| Formula | Symmetry | Theory | Result |
|---|---|---|---|
| AlCdGaSe4 | I-4 | DFT-PBEsol | C33 51.77 GPa; C44 30.27 GPa; maximum phonon frequency at Γ (simulation cell) 359.4 cm-1; E_mix (ref. CdGa2Se4 and CdAl2Se4, both I-4) 0.281 meV per atom; ν_VRH 0.267; speed of sound (longitudinal, polycrystalline) 3.601 km/s |
| Al5CoNi4 | P4/mmm | DFT-PBEsol | C33 217.7 GPa; C44 130.3 GPa; ν_VRH 0.311; speed of sound (longitudinal, polycrystalline) 6.757 km/s; polycrystalline transverse sound velocity 3.540 km/s; elastic-constant Debye temperature TD 520.2 K |
| In2SeS | P-3m1 | DFT (LDA) | C33 44.67 GPa; C44 10.98 GPa; ν_VRH 0.282 |
| AsIn3P2 | I-4m2 | DFT-PBEsol | C33 90.45 GPa; C44 40.69 GPa; ν_VRH 0.294; empirical Vickers hardness estimate 4.634 GPa; speed of sound (longitudinal, polycrystalline) 4.543 km/s; polycrystalline transverse sound velocity 2.455 km/s |
| LiNaNbO6Ta | R3 | DFT-PBEsol | C33 217.0 GPa; C44 55.73 GPa; maximum phonon frequency at Γ (simulation cell) 907.3 cm-1; E_mix (ref. Li2TaNbO6 and Na2TaNbO6, both R3) 17.28 meV per atom; ν_VRH 0.244; speed of sound (longitudinal, polycrystalline) 5.769 km/s |
| BiLi4NbO12TaV | R3 | DFT-PBEsol | C33 232.7 GPa; C44 55.71 GPa; maximum phonon frequency at Γ (simulation cell) 875.1 cm-1; E_mix (ref. Li4TaBiNb2O12 and Li4TaBiV2O12, both R3) 3.658 meV per atom; ν_VRH 0.261; speed of sound (longitudinal, polycrystalline) 5.719 km/s |
| GeMgO6Sn2 | R3 | DFT-PBE | C33 140.0 GPa; C44 43.92 GPa; ν_VRH 0.330; speed of sound (longitudinal, polycrystalline) 5.720 km/s; polycrystalline transverse sound velocity 2.883 km/s; elastic-constant Debye temperature TD 412.6 K |
| TaRuN | P4/nmm | DFT-PBE | C33 416.6 GPa; C44 132.7 GPa; ν_VRH 0.276; speed of sound (longitudinal, polycrystalline) 6.077 km/s; polycrystalline transverse sound velocity 3.378 km/s; elastic-constant Debye temperature TD 487.1 K |
| AlBiGaO6Sc | R3 | DFT-PBE | C33 203.7 GPa; C44 63.62 GPa; maximum phonon frequency at Γ (simulation cell) 658.6 cm-1; E_mix (ref. ScGa2AlO6 and ScBi2AlO6, both R3) -13.23 meV per atom; ν_VRH 0.288; speed of sound (longitudinal, polycrystalline) 6.009 km/s |
| Ga2LiSc2 | P4/mbm | DFT-PBE | C33 99.01 GPa; C44 59.19 GPa; ν_VRH 0.261; speed of sound (longitudinal, polycrystalline) 5.170 km/s; polycrystalline transverse sound velocity 2.942 km/s; elastic-constant Debye temperature TD 361.9 K |
| CdMgO3Zn | P3m1 | DFT-PBE | C33 207.2 GPa; C44 22.09 GPa; ν_VRH 0.372; speed of sound (longitudinal, polycrystalline) 5.420 km/s; polycrystalline transverse sound velocity 2.447 km/s; elastic-constant Debye temperature TD 342.7 K |
| AlO4ScZn | R3m | DFT (LDA) | C33 327.5 GPa; C44 63.45 GPa |